First-principles data

## one H atom on free-standing monolayer h-BN with a six-atom hole (one ring) whose 6 rim atoms each carry one H, in the landing configuration
r²SCAN+rVV10 results
highest harmonic wavenumber of the guest with the sheet frozen: 1949 cm^-1
2nd highest harmonic normal-mode frequency of the guest with all host atoms fixed: 911 cm^-1
3rd highest harmonic vibrational frequency of the guest (sheet fixed): 635 cm^-1

## one Ne atom on free-standing monolayer 1H-WSe2 with one Se vacancy in the upper face, at the transition state for passing through
r²SCAN+rVV10 results
remark: bonds of the sheet break open; new bonds form within the sheet
highest harmonic wavenumber of the guest with the sheet frozen: 395 cm^-1
2nd highest harmonic normal-mode frequency of the guest with all host atoms fixed: 232 cm^-1
ν_imag along the path (sheet atoms frozen): 143 cm^-1

## one P atom on free-standing 1H-MoS₂ monolayer containing one O_S substitution in the upper S sublayer, at the transition state for permeation
r²SCAN+rVV10 results
remark: bonds of the sheet break open
highest harmonic wavenumber of the guest with the sheet frozen: 589 cm^-1
2nd highest harmonic normal-mode frequency of the guest with all host atoms fixed: 343 cm^-1
3rd highest harmonic vibrational frequency of the guest (sheet fixed): 285 cm^-1